Relaxed structures from a DFT study of a Si vacancy near the interface of SiO2 on Si(001) (model 3)

They can include metastable forms and reference structures, such as a clean host or a free molecule. Learned potentials proposed many of the starting structures, and made any amorphous part.

A periodic cell (H6O69Si132, charge +2), relaxed in r2SCAN:
207
Lattice="10.8886 0 0 0 10.8886 0 0.5359 0.1607 30.0152" pbc="T T T"
O 2.817 8.223 0.175
O 8.324 2.739 0.266
Si 4.41 4.143 0.636
Si 1.66 7.131 0.607
Si 3.937 9.347 0.629
Si 1.29 1.319 0.716
Si 7.253 1.595 0.78
Si 9.44 3.81 0.836
Si 7.46 7.42 0.792
Si 9.148 9.147 0.776
Si 2.829 5.45 1.867
Si 2.839 0.072 1.977
Si 8.332 5.556 1.984
Si 0.105 8.242 1.989
Si 5.579 8.249 1.964
Si 5.686 2.812 2.073
Si 8.303 10.898 2.136
Si 0.05 2.653 2.185
Si 4.236 1.423 3.334
Si 1.493 4.121 3.33
Si 4.228 6.803 3.287
Si 6.991 4.208 3.418
Si 9.725 6.826 3.392
Si 1.474 9.607 3.361
Si 6.841 9.602 3.431
Si 9.634 1.335 3.553
Si 2.869 2.78 4.7
Si 5.573 5.517 4.749
Si 2.868 8.2 4.675
Si 8.288 8.203 4.706
Si 5.537 0.092 4.789
Si 8.304 2.818 4.812
Si 0.179 5.475 4.754
Si 0.148 10.884 4.819
Si 1.503 1.412 6.085
Si 6.925 1.439 6.126
Si 4.22 4.134 6.085
Si 1.526 6.85 6.089
Si 6.948 6.872 6.115
Si 9.639 9.535 6.116
Si 4.208 9.555 6.106
Si 9.684 4.184 6.169
Si 2.845 0.063 7.451
Si 0.169 2.775 7.458
Si 5.583 2.803 7.468
Si 2.883 5.503 7.463
Si 8.318 5.58 7.545
Si 5.612 8.229 7.494
Si 11.002 8.174 7.457
Si 8.288 10.923 7.459
Si 4.205 1.427 8.781
Si 9.637 1.404 8.811
Si 1.51 4.133 8.808
Si 6.972 4.137 8.831
Si 4.262 6.842 8.838
Si 1.51 9.483 8.795
Si 6.96 9.608 8.89
Si 9.669 6.979 8.983
Si 0.347 0.194 9.986
Si 5.52 0.075 10.147
Si 2.908 2.799 10.154
Si 8.293 2.75 10.212
Si 11.009 5.445 10.175
Si 5.658 5.51 10.193
Si 2.883 8.187 10.199
Si 8.357 8.466 10.47
Si 1.586 1.397 11.533
Si 6.9 1.353 11.524
Si 4.307 4.109 11.527
Si 1.544 6.734 11.494
Si 4.22 9.586 11.54
Si 9.688 4.083 11.565
Si 7.007 6.87 11.586
Si 8.232 10.551 12.536
Si 11.046 2.662 12.859
Si 2.926 5.394 12.935
Si 8.319 5.432 12.934
Si 5.549 8.177 12.854
Si 2.883 10.917 12.947
Si 5.58 2.742 12.995
Si 11.088 7.921 12.956
Si 9.598 1.092 13.873
Si 1.452 9.44 14.117
Si 1.557 3.998 14.241
Si 4.278 6.832 14.245
Si 6.92 9.467 14.216
Si 6.979 4.11 14.342
Si 4.218 1.391 14.392
Si 9.639 6.741 14.373
Si 8.397 2.513 15.368
Si 10.867 10.696 15.374
Si 2.806 8.125 15.531
Si 11.103 5.327 15.609
Si 5.615 10.865 15.638
Si 5.783 5.707 15.694
Si 8.254 8.165 15.666
Si 3.049 2.937 15.789
O 1.007 0.901 16.026
Si 10.057 3.545 16.693
Si 7.285 1.115 16.892
Si 4.219 4.59 16.913
Si 1.775 6.525 16.923
Si 4.01 9.613 16.854
Si 9.408 9.721 16.93
Si 0.793 1.962 17.238
O 2.313 2.551 17.25
Si 6.91 7.107 17.286
O 3.011 5.581 17.431
O 8.353 10.878 17.435
H 3.114 10.598 17.52
H 9.448 3.905 17.983
O 6.785 2.03 18.134
O 4.999 3.985 18.197
O 1.072 7.184 18.222
O 9.994 8.958 18.246
Si 5.356 8.525 18.398
O 11.169 1.143 18.525
Si 6.322 3.38 18.902
O 7.543 4.453 18.936
O 9.567 6.396 18.943
Si 10.616 7.643 18.988
Si 7.991 6.007 19.173
O 5.944 9.822 19.225
O 4.731 7.501 19.514
Si 10.931 1.191 20.134
O 5.895 3.02 20.393
O 9.345 1.152 20.506
O 11.029 8.088 20.477
O 0.718 2.561 20.621
O 7.737 6.331 20.747
Si 5.646 10.373 20.74
O 0.713 10.727 20.734
O 4.648 0.748 20.803
O 3.293 2.964 20.997
Si 4.541 7.63 21.136
Si 4.731 2.304 21.258
O 7.051 10.857 21.341
O 1.589 4.932 21.402
Si 10.942 9.409 21.42
Si 1.806 3.314 21.549
O 3.015 7.238 21.48
O 4.936 9.153 21.539
Si 8.601 0.234 21.636
O 9.365 9.696 21.668
O 5.499 6.622 21.941
Si 7.001 6.092 22.189
Si 2.315 6.045 22.328
O 6.991 4.53 22.63
O 5.22 2.503 22.788
O 0.805 9.144 22.812
O 1.542 2.764 23.041
O 8.732 0.965 23.06
O 3.469 5.235 23.122
O 1.326 6.664 23.437
O 7.661 6.957 23.385
Si 6.211 3.49 23.615
H 1.975 3.175 23.797
Si 0.648 8.029 23.973
O 9.991 7.725 24.226
Si 8.097 1.21 24.519
O 7.218 2.567 24.473
O 5.347 4.366 24.668
Si 3.925 5.121 24.659
Si 8.561 7.212 24.71
O 7.193 10.805 24.937
O 2.758 4.208 25.329
O 4.053 6.579 25.333
O 1.312 8.557 25.331
O 9.331 1.437 25.54
O 8.71 5.81 25.528
O 7.951 8.362 25.686
O 5.434 8.845 25.742
H 2.774 10.572 25.822
Si 6.886 9.559 25.935
O 0.762 2.706 26.178
Si 4.538 7.671 26.429
Si 2.117 9.416 26.44
Si 2.042 3.578 26.629
Si 10.159 2.248 26.657
O 9.355 3.618 27.012
Si 8.968 5.197 27.003
O 3.24 8.402 27.069
O 3.121 2.628 27.37
O 5.297 4.17 27.442
O 6.941 10.189 27.441
O 5.398 6.851 27.548
O 1.645 4.798 27.609
O 1.089 9.956 27.579
O 10.186 6.042 27.7
O 5.392 1.466 27.762
O 10.359 1.211 27.9
O 7.612 5.385 27.862
Si 4.577 2.835 28.029
Si 6.026 5.468 28.109
Si 6.166 0.243 28.497
Si 0.584 5.55 28.556
Si 11.031 10.788 28.585
O 9.916 9.782 29.224
O 1.375 6.752 29.306
O 5.106 10.211 29.315
H 7.709 7.344 29.375
O 7.219 0.931 29.515
O 4.43 3.127 29.627
O 10.921 4.482 29.635
O 5.766 5.39 29.724
H 2.35 2.438 29.758
O 0.974 0.358 29.899

A periodic cell (H6O69Si132, charge -1, net moment 1 μB), relaxed in r2SCAN:
207
Lattice="10.8886 0 0 0 10.8886 0 0.5359 0.1607 30.0152" pbc="T T T"
O 2.791 8.222 0.173
O 8.299 2.735 0.268
Si 1.638 7.13 0.641
Si 4.388 4.139 0.674
Si 3.912 9.343 0.659
Si 1.27 1.328 0.758
Si 7.231 1.593 0.81
Si 7.431 7.426 0.812
Si 9.128 9.15 0.796
Si 9.41 3.807 0.865
Si 2.8 5.444 1.893
Si 2.811 0.066 2.004
Si 8.307 5.561 2.002
Si 0.074 8.24 2.009
Si 5.547 8.245 1.994
Si 5.665 2.807 2.097
Si 10.9 2.649 2.222
Si 8.285 10.899 2.156
Si 4.179 6.807 3.33
Si 4.211 1.419 3.361
Si 1.456 4.127 3.37
Si 6.961 4.216 3.441
Si 9.694 6.827 3.424
Si 1.427 9.611 3.388
Si 6.829 9.597 3.449
Si 9.595 1.34 3.603
Si 2.836 2.774 4.723
Si 2.783 8.19 4.712
Si 8.263 8.201 4.747
Si 5.521 0.074 4.794
Si 0.133 5.48 4.805
Si 5.542 5.518 4.777
Si 8.273 2.846 4.854
Si 0.112 10.883 4.866
Si 1.475 1.424 6.121
Si 6.896 1.438 6.134
Si 4.179 4.136 6.109
Si 4.155 9.555 6.083
Si 9.636 4.219 6.241
Si 1.423 6.874 6.183
Si 6.926 6.856 6.155
Si 9.622 9.513 6.178
Si 2.826 10.921 7.448
Si 8.273 0.05 7.472
Si 5.547 2.785 7.473
Si 10.998 2.771 7.498
Si 2.826 5.499 7.482
Si 5.533 8.216 7.466
Si 10.876 8.152 7.64
Si 8.3 5.644 7.668
Si 4.159 1.427 8.785
Si 6.939 4.11 8.829
Si 1.43 4.168 8.84
Si 1.488 9.544 8.798
Si 6.854 9.625 8.778
Si 9.665 1.367 8.851
Si 4.226 6.817 8.852
Si 9.386 7.163 9.371
Si 5.506 0.073 10.147
Si 8.295 2.732 10.196
Si 2.824 2.772 10.177
Si 5.605 5.442 10.204
Si 10.939 5.518 10.23
Si 2.84 8.18 10.179
Si 11.04 10.864 10.183
Si 9.659 9.217 11.142
Si 7.188 6.792 11.272
Si 1.551 1.326 11.509
Si 6.913 1.342 11.524
Si 4.268 4.047 11.527
Si 1.553 6.731 11.549
Si 4.235 9.541 11.514
Si 9.701 4.046 11.577
Si 8.278 10.636 12.587
Si 5.723 8.123 12.654
Si 10.969 8.063 12.764
Si 11.09 2.645 12.86
Si 2.959 5.395 12.897
Si 8.307 5.423 12.87
Si 2.886 10.88 12.929
Si 5.592 2.719 12.963
Si 9.618 1.151 13.932
Si 4.382 6.851 14.119
Si 1.451 9.388 14.084
Si 6.941 9.451 14.148
Si 1.589 4.011 14.223
Si 6.995 4.107 14.307
Si 9.677 6.752 14.268
Si 4.229 1.367 14.361
Si 8.409 2.558 15.399
Si 2.869 8.111 15.434
Si 10.905 10.684 15.35
Si 11.108 5.361 15.551
Si 5.8 5.708 15.628
Si 8.287 8.15 15.595
Si 5.64 10.836 15.592
Si 3.072 2.927 15.751
O 1.053 0.848 16.068
Si 10.103 3.583 16.682
Si 4.238 4.598 16.846
Si 1.814 6.528 16.84
Si 4.044 9.577 16.805
Si 7.301 1.103 16.859
Si 9.417 9.71 16.87
Si 0.822 1.977 17.202
O 2.346 2.553 17.236
Si 6.94 7.099 17.23
O 3.024 5.57 17.403
O 8.371 10.867 17.418
H 3.143 10.536 17.508
H 9.6 3.928 18.025
O 6.779 1.988 18.139
O 5.03 4 18.146
O 1.104 7.199 18.154
O 9.993 8.954 18.216
Si 5.39 8.506 18.343
O 11.195 1.205 18.533
Si 6.338 3.374 18.846
O 7.574 4.431 18.917
O 9.599 6.387 18.936
Si 10.644 7.639 18.915
Si 8.012 5.999 19.111
O 5.983 9.793 19.215
O 4.759 7.499 19.498
Si 10.93 1.207 20.118
O 5.889 3.046 20.353
O 11.065 8.083 20.42
O 9.342 1.156 20.503
O 0.694 2.559 20.689
O 7.753 6.31 20.711
Si 5.657 10.367 20.697
O 0.705 10.735 20.718
O 4.661 0.75 20.76
O 3.289 2.952 20.985
Si 4.566 7.636 21.103
Si 4.742 2.307 21.206
O 7.043 10.865 21.344
O 1.602 4.929 21.422
Si 10.939 9.395 21.357
O 3.044 7.233 21.476
O 4.935 9.164 21.523
Si 8.603 0.213 21.607
Si 1.816 3.31 21.563
O 9.356 9.668 21.606
O 5.524 6.644 21.938
Si 7.026 6.096 22.147
Si 2.338 6.052 22.324
O 6.996 4.538 22.618
O 5.226 2.503 22.745
O 0.777 9.138 22.772
O 8.756 0.9 23.057
O 1.592 2.776 23.071
O 3.484 5.239 23.131
O 1.348 6.68 23.431
O 7.702 6.948 23.356
Si 6.215 3.482 23.579
H 2.029 3.208 23.812
Si 0.657 8.045 23.95
O 10.011 7.72 24.255
O 7.231 2.55 24.419
Si 8.105 1.192 24.498
O 5.35 4.332 24.657
Si 3.94 5.109 24.665
Si 8.566 7.209 24.702
O 7.186 10.806 24.945
O 2.762 4.215 25.344
O 4.08 6.566 25.336
O 1.339 8.609 25.286
O 9.336 1.441 25.519
O 8.699 5.814 25.531
O 7.942 8.365 25.665
O 5.428 8.842 25.754
Si 6.879 9.561 25.947
H 2.803 10.586 25.872
O 0.757 2.713 26.176
Si 4.538 7.661 26.442
Si 2.117 9.424 26.447
Si 2.036 3.583 26.644
Si 10.155 2.245 26.652
O 9.34 3.613 26.99
Si 8.958 5.195 27.008
O 3.224 8.382 27.058
O 3.113 2.626 27.372
O 5.283 4.164 27.443
O 6.926 10.19 27.448
O 1.627 4.798 27.618
O 5.394 6.844 27.558
O 1.066 9.947 27.565
O 10.18 6.033 27.697
O 5.373 1.457 27.768
O 10.347 1.198 27.878
O 7.597 5.371 27.855
Si 4.567 2.83 28.05
Si 6.013 5.456 28.132
Si 6.148 0.237 28.525
Si 0.566 5.542 28.586
Si 11.023 10.786 28.595
O 9.911 9.786 29.229
O 1.356 6.744 29.321
O 5.086 10.197 29.323
H 7.684 7.353 29.39
O 7.204 0.935 29.521
O 4.419 3.13 29.633
O 10.883 4.463 29.633
O 5.75 5.376 29.734
H 2.332 2.467 29.816
O 0.99 0.384 29.869

A periodic cell (H6O69Si132), relaxed in r2SCAN:
207
Lattice="10.8886 0 0 0 10.8886 0 0.5359 0.1607 30.0152" pbc="T T T"
O 2.816 8.196 0.184
O 8.32 2.711 0.277
Si 1.664 7.103 0.642
Si 4.417 4.118 0.667
Si 3.934 9.32 0.66
Si 1.292 1.299 0.758
Si 7.253 1.567 0.811
Si 7.465 7.389 0.822
Si 9.155 9.124 0.802
Si 9.433 3.781 0.867
Si 2.831 5.419 1.89
Si 2.831 0.037 2.013
Si 8.329 5.518 2.024
Si 0.101 8.21 2.014
Si 5.582 8.222 1.985
Si 5.688 2.78 2.101
Si 10.924 2.621 2.221
Si 8.31 10.874 2.16
Si 4.233 6.772 3.313
Si 4.237 1.39 3.365
Si 1.487 4.095 3.357
Si 9.716 6.798 3.423
Si 1.454 9.577 3.397
Si 6.992 4.152 3.473
Si 6.855 9.574 3.45
Si 9.626 1.312 3.606
Si 2.861 2.745 4.72
Si 2.854 8.161 4.684
Si 8.285 8.174 4.743
Si 5.554 0.05 4.806
Si 0.155 5.44 4.784
Si 5.579 5.48 4.78
Si 8.297 2.768 4.908
Si 0.133 10.855 4.87
Si 1.495 1.4 6.116
Si 4.223 4.089 6.102
Si 1.513 6.813 6.104
Si 4.189 9.537 6.088
Si 6.928 1.334 6.224
Si 9.67 4.186 6.243
Si 6.946 6.842 6.157
Si 9.631 9.491 6.178
Si 2.872 10.925 7.438
Si 11.001 2.717 7.503
Si 5.598 2.77 7.494
Si 2.842 5.434 7.455
Si 0.163 8.172 7.497
Si 5.531 8.171 7.483
Si 8.256 10.761 7.622
Si 8.347 5.647 7.654
Si 4.213 1.396 8.79
Si 1.481 4.088 8.817
Si 6.969 4.14 8.846
Si 4.18 6.791 8.823
Si 1.535 9.561 8.787
Si 9.645 1.328 8.861
Si 6.844 9.353 9.02
Si 9.719 7.121 9.126
Si 2.86 2.728 10.179
Si 8.289 2.727 10.197
Si 5.571 5.465 10.175
Si 11.04 5.465 10.198
Si 2.84 8.18 10.182
Si 11.039 10.839 10.167
Si 5.511 10.906 10.184
Si 9.668 9.163 11.121
Si 6.914 7.022 11.284
Si 6.901 1.342 11.527
Si 1.498 1.355 11.507
Si 4.261 4.057 11.529
Si 9.658 4.115 11.535
Si 1.565 6.731 11.552
Si 4.137 9.602 11.553
Si 8.259 10.621 12.573
Si 11.031 2.697 12.837
Si 8.274 5.586 12.76
Si 10.97 8.057 12.766
Si 5.549 8.205 12.772
Si 2.944 5.396 12.909
Si 5.58 2.737 12.958
Si 2.815 10.946 12.957
Si 9.588 1.171 13.905
Si 1.411 9.424 14.088
Si 1.549 4.026 14.216
Si 6.973 4.203 14.227
Si 4.295 6.856 14.194
Si 6.905 9.491 14.168
Si 9.641 6.795 14.264
Si 4.2 1.409 14.37
Si 8.369 2.614 15.333
Si 10.865 10.72 15.347
Si 11.067 5.38 15.538
Si 2.805 8.155 15.468
Si 5.777 5.732 15.639
Si 8.249 8.184 15.605
Si 5.599 10.873 15.602
Si 3.032 2.96 15.758
O 1.024 0.876 16.057
Si 10.058 3.597 16.655
Si 7.258 1.163 16.83
Si 1.763 6.558 16.844
Si 4.01 9.612 16.829
Si 4.203 4.624 16.857
Si 9.379 9.756 16.872
Si 0.78 1.997 17.202
O 2.299 2.587 17.235
Si 6.91 7.127 17.239
O 2.989 5.609 17.386
O 8.343 10.938 17.38
H 3.114 10.582 17.52
H 9.513 3.951 17.977
O 6.748 2.048 18.104
O 1.052 7.226 18.149
O 4.981 4.037 18.164
O 9.949 8.995 18.214
Si 5.363 8.529 18.36
O 11.148 1.222 18.524
Si 6.299 3.41 18.852
O 7.534 4.467 18.912
O 9.559 6.422 18.926
Si 10.599 7.677 18.919
Si 7.979 6.028 19.123
O 5.966 9.814 19.218
O 4.752 7.51 19.508
Si 10.906 1.228 20.119
O 5.866 3.056 20.352
O 11.037 8.114 20.415
O 9.323 1.177 20.511
O 0.683 2.582 20.665
O 7.732 6.33 20.719
Si 5.644 10.382 20.709
O 0.689 10.757 20.711
O 4.646 0.761 20.763
O 3.273 2.96 20.998
Si 4.558 7.645 21.119
Si 4.726 2.316 21.217
O 7.032 10.879 21.349
O 1.59 4.944 21.415
Si 10.927 9.42 21.363
O 3.035 7.242 21.48
O 4.927 9.174 21.529
Si 8.589 0.233 21.62
Si 1.796 3.324 21.561
O 9.346 9.691 21.619
O 5.515 6.654 21.956
Si 7.015 6.101 22.164
Si 2.327 6.06 22.327
O 6.988 4.539 22.62
O 5.224 2.505 22.75
O 0.78 9.152 22.765
O 8.74 0.921 23.067
O 1.55 2.788 23.064
O 3.468 5.241 23.133
O 1.335 6.689 23.431
O 7.705 6.945 23.367
Si 6.21 3.485 23.588
H 1.991 3.208 23.81
Si 0.657 8.061 23.948
O 10.01 7.749 24.256
O 7.218 2.553 24.44
Si 8.095 1.195 24.515
O 5.343 4.339 24.659
Si 3.928 5.107 24.666
Si 8.577 7.211 24.707
O 7.183 10.801 24.956
O 2.758 4.201 25.343
O 4.066 6.561 25.345
O 1.354 8.623 25.277
O 9.327 1.437 25.536
O 8.734 5.813 25.531
O 7.941 8.353 25.677
O 5.427 8.833 25.763
H 2.822 10.59 25.89
Si 6.88 9.55 25.951
O 0.765 2.688 26.189
Si 4.535 7.652 26.448
Si 2.128 9.425 26.448
Si 2.045 3.563 26.646
Si 10.158 2.234 26.663
O 9.356 3.61 27.005
Si 8.975 5.192 27.008
O 3.223 8.376 27.069
O 3.129 2.614 27.376
O 5.301 4.149 27.447
O 6.937 10.17 27.458
O 1.639 4.776 27.626
O 5.389 6.832 27.567
O 1.069 9.939 27.565
O 10.193 6.026 27.714
O 5.392 1.441 27.772
O 7.608 5.376 27.846
O 10.347 1.188 27.895
Si 4.584 2.815 28.047
Si 6.025 5.447 28.127
Si 6.162 0.221 28.526
Si 0.581 5.525 28.589
Si 11.03 10.773 28.596
O 9.927 9.767 29.241
O 1.377 6.722 29.33
O 5.097 10.187 29.333
H 7.726 7.308 29.402
O 7.218 0.91 29.532
O 4.444 3.107 29.637
O 10.903 4.45 29.646
O 5.776 5.358 29.735
H 2.365 2.442 29.828
O 1.004 0.362 29.875

A periodic cell (H6O69Si132, charge -2), relaxed in r2SCAN:
207
Lattice="10.8886 0 0 0 10.8886 0 0.5359 0.1607 30.0152" pbc="T T T"
O 2.775 8.228 0.165
O 8.284 2.739 0.262
Si 1.623 7.138 0.645
Si 4.372 4.142 0.682
Si 3.898 9.346 0.661
Si 1.258 1.337 0.762
Si 7.219 1.597 0.815
Si 7.413 7.432 0.817
Si 9.112 9.154 0.8
Si 9.391 3.814 0.867
Si 2.779 5.45 1.895
Si 2.799 0.072 2.002
Si 8.289 5.567 2.004
Si 0.058 8.246 2.013
Si 5.528 8.249 2
Si 5.65 2.808 2.099
Si 8.271 0.014 2.16
Si 10.883 2.659 2.221
Si 4.152 6.812 3.335
Si 4.194 1.424 3.365
Si 1.436 4.136 3.379
Si 6.944 4.22 3.442
Si 9.678 6.831 3.427
Si 1.414 9.618 3.389
Si 6.812 9.601 3.454
Si 9.581 1.35 3.604
Si 2.818 2.78 4.728
Si 2.754 8.193 4.725
Si 8.247 8.203 4.75
Si 5.501 0.08 4.797
Si 0.113 5.488 4.821
Si 5.515 5.517 4.77
Si 8.257 2.855 4.859
Si 0.102 10.896 4.862
Si 1.458 1.436 6.133
Si 6.88 1.445 6.133
Si 4.153 4.144 6.117
Si 6.893 6.852 6.141
Si 4.133 9.558 6.086
Si 1.378 6.896 6.214
Si 9.611 9.534 6.167
Si 9.607 4.234 6.259
Si 5.525 2.783 7.472
Si 10.979 2.783 7.511
Si 2.801 5.511 7.492
Si 5.544 8.253 7.454
Si 2.809 10.923 7.455
Si 8.225 10.919 7.462
Si 8.277 5.681 7.676
Si 10.793 8.156 7.675
Si 9.644 1.344 8.835
Si 4.195 1.379 8.791
Si 6.937 4.105 8.807
Si 4.237 6.831 8.831
Si 7.08 9.386 8.818
Si 1.464 9.529 8.789
Si 1.396 4.196 8.864
Si 9.103 7.365 9.494
Si 5.615 10.854 10.065
Si 8.298 2.728 10.185
Si 2.837 2.761 10.159
Si 5.622 5.45 10.187
Si 10.845 5.607 10.202
Si 2.838 8.173 10.169
Si 11.026 10.848 10.184
Si 9.669 9.208 11.223
Si 7.233 6.776 11.291
Si 1.558 1.314 11.495
Si 6.92 1.31 11.49
Si 4.283 4.046 11.513
Si 1.539 6.718 11.527
Si 4.269 9.538 11.472
Si 9.722 4.047 11.554
Si 5.747 8.13 12.64
Si 8.297 10.653 12.61
Si 11.106 2.643 12.845
Si 11.012 8.062 12.796
Si 5.609 2.701 12.936
Si 2.967 5.393 12.875
Si 8.337 5.395 12.884
Si 2.916 10.87 12.902
Si 9.642 1.161 13.944
Si 4.404 6.845 14.097
Si 1.495 9.387 14.094
Si 1.604 4.009 14.21
Si 6.953 9.455 14.151
Si 4.245 1.363 14.345
Si 7.01 4.086 14.301
Si 9.701 6.743 14.274
Si 10.932 10.68 15.346
Si 8.43 2.561 15.415
Si 2.906 8.104 15.438
Si 11.133 5.357 15.555
Si 5.814 5.699 15.611
Si 8.302 8.143 15.591
Si 5.654 10.841 15.593
Si 3.086 2.924 15.736
O 1.073 0.834 16.09
Si 10.125 3.586 16.693
Si 4.255 4.591 16.83
Si 1.84 6.521 16.839
Si 4.069 9.574 16.811
Si 7.323 1.098 16.862
Si 9.436 9.702 16.858
Si 0.844 1.98 17.203
O 2.368 2.554 17.232
Si 6.954 7.089 17.222
O 3.049 5.562 17.411
O 8.393 10.858 17.419
H 3.161 10.517 17.528
H 9.644 3.93 18.045
O 5.055 3.983 18.125
O 6.806 1.969 18.16
O 1.125 7.186 18.159
O 10.014 8.948 18.212
Si 5.414 8.499 18.34
O 0.333 1.218 18.547
Si 6.356 3.366 18.837
O 7.593 4.423 18.92
O 9.612 6.385 18.948
Si 10.661 7.634 18.908
Si 8.023 5.995 19.102
O 6.015 9.779 19.224
O 4.776 7.498 19.503
Si 10.935 1.211 20.123
O 5.89 3.059 20.348
O 11.081 8.082 20.417
O 9.345 1.154 20.502
O 4.673 0.754 20.741
O 0.685 2.56 20.718
O 7.751 6.306 20.705
Si 5.666 10.368 20.692
O 0.707 10.738 20.729
O 3.287 2.945 20.98
Si 4.574 7.643 21.102
Si 4.747 2.309 21.192
O 1.609 4.93 21.427
Si 10.94 9.391 21.351
O 7.043 10.869 21.36
O 3.052 7.237 21.477
O 4.931 9.175 21.523
Si 8.607 0.209 21.604
Si 1.822 3.311 21.571
O 9.354 9.66 21.592
O 5.531 6.659 21.951
Si 7.031 6.099 22.143
Si 2.346 6.056 22.325
O 6.991 4.543 22.621
O 5.225 2.501 22.735
O 0.766 9.137 22.773
O 8.77 0.889 23.057
O 1.611 2.783 23.084
O 3.49 5.241 23.132
O 7.721 6.95 23.347
O 1.354 6.683 23.433
Si 6.211 3.479 23.573
H 2.042 3.225 23.823
Si 0.66 8.046 23.955
O 10.021 7.712 24.279
O 7.232 2.544 24.404
Si 8.11 1.188 24.493
O 5.343 4.316 24.658
Si 3.94 5.109 24.668
Si 8.567 7.207 24.705
O 7.188 10.805 24.941
O 2.751 4.231 25.344
O 4.092 6.568 25.332
O 1.353 8.621 25.279
O 9.337 1.445 25.513
O 8.683 5.809 25.53
O 7.937 8.365 25.661
O 5.425 8.846 25.755
Si 6.877 9.564 25.949
H 2.814 10.589 25.893
O 0.752 2.72 26.177
Si 4.541 7.66 26.445
Si 2.119 9.426 26.457
Si 2.032 3.59 26.648
Si 10.151 2.246 26.653
O 9.331 3.611 26.985
Si 8.953 5.194 27.009
O 3.221 8.374 27.059
O 3.116 2.63 27.358
O 5.286 4.165 27.441
O 6.923 10.197 27.445
O 1.625 4.8 27.626
O 5.399 6.843 27.556
O 1.059 9.945 27.564
O 10.182 6.035 27.677
O 5.366 1.457 27.767
O 10.342 1.194 27.871
O 7.596 5.372 27.86
Si 4.564 2.833 28.051
Si 6.012 5.454 28.141
Si 6.14 0.238 28.53
Si 0.557 5.547 28.589
Si 11.014 10.784 28.6
O 9.9 9.787 29.226
O 1.342 6.753 29.317
O 5.077 10.192 29.315
H 7.665 7.365 29.392
O 7.197 0.939 29.518
O 4.405 3.137 29.628
O 10.855 4.469 29.622
O 5.739 5.375 29.736
H 2.314 2.471 29.81
O 0.984 0.39 29.863
